Simulation summary

With r2SCAN+SOC, we obtain for CuRu₄Ta₃ (space group Pmmm) (+1.5% [001] uniaxial strain) a N(E) within ~0.2 eV of EF of 0.297 states/eV per atom, a strain energy of 2.649 meV per atom and a uniaxial stress (tension positive) of 3.836 GPa. With r2SCAN+rVV10, we obtain for ScZr3N (space group Pm-3m) a calculated energy band gap of 0.00 eV. With AM05, we obtain for F₆NaRh (space group R3̄) ((0001)-plane biaxial strain: -2.4%) a N(E) within ~0.2 eV of EF of 0.880 states/eV per atom, an electron spin polarization in an energy window around EF of -99.95 % and a max. atomic spin moment ms of 1.115 μ_B. With vdW-DF-cx, we obtain for AgS₂Y (space group P2/m) a calculated energy band gap of 1.89 eV. Calculations on BCNi₄ (space group P4/mmm) (in the Ag₄BC lattice) with PBEsol+DMFT yield a highest long-lived on-site d-electron moment in the paramagnetic (PM) phase of 0.101 μ_B, a largest unscreened (instantaneous) d-shell local moment of 1.093 μ_B and a quasiparticle mass enhancement of 1.605. Calculations on As₂S₃ (space group Pnma) with r2SCAN+D4 yield a calculated lowest direct bandgap of 1.391 eV. In the lab, As2S3 (phase not stated) shows a smallest direct gap of 2.8 eV (single crystal, absorption). With PET-OMat-S (machine-learned potential), we obtain for Hg₃SSe₂ (space group P3m1) (at 8 GPa) a lowest ω_opt(Γ) (< 0 if imaginary) of 10.78 cm^-1. With RPA@r2SCAN, we obtain for BSe (space group P3̄m1) a formation enthalpy of -0.28 eV per atom. Calculations on AsI₂PTe₂ (space group Pm) with DFT (LDA) yield a highest Γ-point phonon frequency of the simulation cell of 285.3 cm^-1 and a mixing energy relative to TeAsI and TePI in the P3m1 structure of 2.567 meV per atom. Calculations on AlB₂GaN₄ (space group Amm2) with PET-OMAD-S (machine-learned potential) yield a G_VRH of 167.3 GPa, a modulus of elasticity (Hill average) of 413.1 GPa, a Poisson's ratio (Voigt–Reuss–Hill average) of 0.235, a Vickers hardness (empirical model) of 25.26 GPa, a longitudinal acoustic velocity (polycrystalline average) of 10.46 km s⁻¹ and a speed of sound (shear waves, polycrystal) of 6.160 km s⁻¹. Calculations on PdZr₈ (space group I4/mmm) with DFT-r2SCAN yield a ρ_calc of 7.072 g/cm^3, an average nearest-neighbor distance of 3.002 angstrom, an a-axis lattice constant of 10.90 angstrom, a lattice parameter c of 3.306 angstrom and a mean radius of the first coordination shell around the zirconium site of 3.199 angstrom. With DFT-PBEsol, we obtain for PtNiCuAl3 (space group P3m1) (-1.2% uniaxial strain along [1-100]) an electron-phonon coupling parameter of 0.346 and a conduction-electron mean free path at room temperature of 15.07 nm.